DFT results

Formula & Symmetry & Case & Functional & Remark & Work function [eV] \\
\hline
hexagonal La$_2$RhAs$_2$ (lanthanum rhodium arsenide) & P6$_3$/mmc & (11$\bar{2}$0) face, slab thickness = 4.2 Å & r2SCAN+rVV10 & - & 3.66 \\
rhombohedral Co$_2$PdNi$_4$ intermetallic & R$\bar{3}$m & (11$\bar{2}$0) face, slab thickness = 3.8 Å & r2SCAN & - & 4.39 \\
orthorhombic AuCu$_2$Zn intermetallic & Pmmm & (110) face, slab thickness = 8.7 Å & r2SCAN & - & 4.88 \\
rhombohedral Sc$_4$S (scandium sulfide) & R$\bar{3}$m & (10$\bar{1}$1) face, slab thickness = 11.7 Å & HSE06 & - & 2.74 \\
monoclinic Ti$_2$Se (titanium selenide) & C2/m & (001) face, slab thickness = 9.1 Å & PBEsol & - & 3.48 \\
rhombohedral MgCo$_4$Ga$_3$ intermetallic & R$\bar{3}$m & (11$\bar{2}$0) face, slab thickness = 6.1 Å & PBEsol & - & 4.63 \\
monoclinic La$_2$PtSi$_2$ (lanthanum platinum silicide) & C2/m & (010) face, slab thickness = 6.4 Å & r2SCAN & - & 3.40 \\
Ni$_2$Al$_5$ intermetallic & - & (001) film, thickness of about 10 Å, with substitution of the outermost Al by Ti & r2SCAN & - & 3.87 \\
AlB2 & P6/mmm & (10-11) surface, 18.3 Å film & HISS & doubtful & 4.32 \\
orthorhombic TaIr$_5$ intermetallic & Cmmm & (100) face, slab thickness = 5.8 Å & PBEsol & - & 5.17 \\
tetragonal ScFe$_4$As$_2$ (scandium iron arsenide) & P4$_2$/mnm & (100) face, slab thickness = 6.9 Å & r2SCAN & doubtful & 4.49 \\
rhombohedral Pd$_3$Te$_4$ (palladium telluride) & R$\bar{3}$m & (10$\bar{1}$1) face, slab thickness = 3.5 Å & r2SCAN & doubtful & 4.99 \\
CaMgAu$_2$ intermetallic & - & (10-10) film, slab thickness of about 9 Å, surface indexed in the ordered cell & vdW-DF-C09 & - & 2.77 \\
tetragonal TaW$_4$Mo$_5$ intermetallic & P4/mmm & (101) face, slab thickness = 12.4 Å & r2SCAN & - & 3.89 \\
LaIr2GaGe & P4/nmm & (100) surface, 10.5 Å film & r2SCAN+D3(BJ) & - & 3.77 \\
rhombohedral Mn$_2$FeCo intermetallic & R3m & (11$\bar{2}$0) face, slab thickness = 3.6 Å & PBEsol & doubtful & 4.12 \\